Calculated properties

A neutral Ti-on-Al antisite in Ti5AlSb2 in C2/c (32-atom cell) was studied in TASK, where its density of electronic states g(E) within roughly 0.4 eV on either side of the Fermi level equals 0.855 states/eV per atom.
A W_Ti center (next to 4 Ru and 4 Ti) in Ti₃Ru in Fm3̄m (1 in 24) was studied in GGA-PBEsol (remark: doubtful: the cells may be in different spin or electronic states, so their differences needn't come from the stated change), where its density of electronic states g(E) within roughly 0.4 eV on either side of the Fermi level equals 1.450 states/eV per atom, its total magnetization of the cell equals 2.012 μ_B and its highest spin moment of any atom equals 0.629 μ_B.
Au substituting for Pt in PtCu6 in R-3m (1 in 4) was studied in HSE06 hybrid DFT, where its density of electronic states g(E) within roughly 0.4 eV on either side of the Fermi level equals 0.227 states/eV per atom.
A P_C center in Hf₄C₂AsTe in P6̄m2 (1 in 8) was studied in vdW-DF-cx, where its density of electronic states g(E) within roughly 0.4 eV on either side of the Fermi level equals 0.289 states/eV per atom.
Nb substituting for Ti in Zr3TiWSi3 in P-6c2 (1 in 4) was studied in mBEEF, where its density of electronic states g(E) within roughly 0.4 eV on either side of the Fermi level equals 0.558 states/eV per atom.
A neutral Cᵢ center in Zr₄N₃ in I4/mmm (35-atom cell) was studied in DFT-LDA, where its density of electronic states g(E) within roughly 0.4 eV on either side of the Fermi level equals 0.414 states/eV per atom.
Within SG4, Zr₃Ti₃CoSe₂ in P31m is found to have a density of electronic states g(E) within roughly 0.4 eV on either side of the Fermi level of 0.857 states/eV per atom.
Within HSE06 hybrid DFT, a neutral Ta vacancy in Ta2Fe3Sn in P63/mmc (36-atom cell) is found to have a density of electronic states g(E) within roughly 0.4 eV on either side of the Fermi level of 0.582 states/eV per atom, a spin polarization around the Fermi energy of -6.59 %, a total magnetization of the cell of 46.89 μ_B and a highest spin moment of any atom of 3.022 μ_B.